First-principles data

| Crystal | Space group | Case | Functional | Remark | Result |
|---|---|---|---|---|---|
| CdNaK₂F₆(100) surface | I4/m, #87 | 6.0 Å thick layer | r2SCAN | doubtful: the average over energy may be far from the value at the Fermi level itself, and can even change the other way | D(E) averaged from about 0.2 eV below to about 0.2 eV above E_F 1.189 states/eV per atom |
| LaK₂O₆I | Fm-3m, #225 | neutral vacant I site, supercell size: 40 atoms, reference: pure elements | MACE-MPA-0 (machine-learned potential) | - | E_form 12.16 eV |